Computed values

Y6CP2S3 (C2/m), +4.5% shear strain between [100] and [010]
functional: OFR2
density of states within about 0.4 eV of the Fermi energy: 0.262 states/eV per atom

ZrMoSi (#62), (100)-plane biaxial strain: -1%
functional: r2SCAN
density of states within about 0.4 eV of the Fermi energy: 0.429 states/eV per atom
energy difference ΔE with respect to the unstrained lattice: 3.583 meV per atom
mean in-plane stress σ∥ (positive = tensile): -3.376 GPa

Cr6FePt5 (Immm)
functional: r2SCAN
remark: doubtful
density of states within about 0.4 eV of the Fermi energy: 0.686 states/eV per atom
spin polarisation in the vicinity of the Fermi level: 23.83 %
max. atomic spin moment ms: 2.888 Bohr magnetons

LiNbIrAl (#131)
functional: LDA
density of states within about 0.4 eV of the Fermi energy: 0.373 states/eV per atom